amorphous HfO2 surface at a coverage of 6.7 OH per nm², surface Hf atom (bonded to 5 O, and to O of the adsorbate; 2.4 Å below the adsorbate-free surface's top heavy atom) beside intact adsorbed CF3COOH, areal coverage of 0.84 per square nanometer / HSE06 ΔSCF on r²SCAN+rVV10 geometries (remark: its lab check passed, but had no case like this; one small patch, and a learned potential made the glass; its calibration, in a metal, may not carry over; at best metastable, as a reacted form is lower; a bond of the surface opens; less sure for a transition metal in a compound) / core-level Hf 4f7/2 binding energy (from the vacuum level of the adsorbate-free surface, calibrated to one measured line) 20.81 eV